[r²SCAN] monoclinic Cs4Pb4I3Cl9 [No. 6], biaxially strained by +2% in the (100) plane: distance from lead to the furthest atom in its first coordination sphere = 3.461 Å, strain perpendicular to the (100) plane = -2.090 %
[PBEsol] monoclinic Pb2BiTaO6 [No. 12], biaxially strained by -3% in the (100) plane: distance from lead to the furthest atom in its first coordination sphere = 2.554 Å, strain perpendicular to the (100) plane = 2.570 %
[HSE06] Pb3ZnSSe3 [Amm2]: distance from lead to the furthest atom in its first coordination sphere = 3.408 Å
[r²SCAN] monoclinic PbGe7SeTe7 [No. 8], ε_[100] = -4.5%, uniaxial: distance from lead to the furthest atom in its first coordination sphere = 3.438 Å, mean transverse normal strain = 2.866 %
[r²SCAN] orthorhombic CsNaMgPb [No. 40], ε_[001] = -1.5%, uniaxial: distance from lead to the furthest atom in its first coordination sphere = 2.829 Å
[HSE06] monoclinic Pb3STeSe [No. 12], biaxially strained by -1.2% in the (100) plane: distance from lead to the furthest atom in its first coordination sphere = 3.193 Å, strain perpendicular to the (100) plane = 1.265 %
[r²SCAN] orthorhombic Pb2GeMgTe4 [No. 65], at p = 6 GPa: distance from lead to the furthest atom in its first coordination sphere = 3.042 Å, relative volume change = -10.11 %
[HSE06] monoclinic Pb5HgSe6 [No. 12], biaxially strained by -1.5% in the (001) plane: distance from lead to the furthest atom in its first coordination sphere = 3.194 Å, strain perpendicular to the (001) plane = 1.613 %
[r2SCAN+rVV10] orthorhombic lead sulfide (PbS) [No. 63], at p = 2 GPa: distance from lead to the furthest atom in its first coordination sphere = 2.946 Å, relative volume change = -4.372 %